{"compound": "C1 Hf1 N1 V1", "space_group": "R3m, #160", "method": "MACE-MPA-0 (machine-learned potential)", "C44 [GPa]": 127.5, "isotropic Poisson ratio (VRH)": 0.270, "longitudinal acoustic velocity (polycrystalline average) [km/s]": 6.479, "polycrystalline shear wave velocity [km/s]": 3.637, "θ_D from the mean sound velocity [K]": 549.5}
{"compound": "Ni1 Si4 V1", "space_group": "R-3m, #166", "method": "PET-OMat-S (machine-learned potential)", "C44 [GPa]": 94.88}